transition-state theory on HSE06-D3(BJ)//r²SCAN+rVV10 gives the reaction O-Si(SiCl3)Cl(OH)* + H2O → O-Si(SiCl3)(OH)2* + HCl (co-reactant's ligand exchange; following O-H* + Si2Cl6 → O-Si(SiCl3)Cl2* + HCl and then O-Si(SiCl3)Cl2* + H2O → O-Si(SiCl3)Cl(OH)* + HCl; the grafted Si is bonded to one O of the surface; SiCl3 = trichlorosilyl) on α-cristobalite SiO2(101) with 4.9 single silanols per nm² (1.63 nm² cell) (remark: r2SCAN+rVV10 missed its lab check on barriers; a higher saddle may lie on the way; a lower path may exist) a log10 of the rate of crossing the barrier in s⁻¹ (from the gas at 1 Torr, per free site, 100 °C) of -6.2, a log10 of the rate of crossing the barrier in s⁻¹ (from the gas at 1 Torr, per free site, 200 °C) of -4.7, a log10 of the rate of crossing the barrier in s⁻¹ (from the gas at 1 Torr, per free site, 300 °C) of -3.7, a log10 of the rate of crossing the barrier in s⁻¹ (from the gas at 1 Torr, per free site, 400 °C) of -3.1, a log10 of the rate constant of crossing the barrier in s⁻¹ (from the adsorbed state, 100 °C) of -4.6 and a log10 of the rate constant of crossing the barrier in s⁻¹ (from the adsorbed state, 200 °C) of -1.2.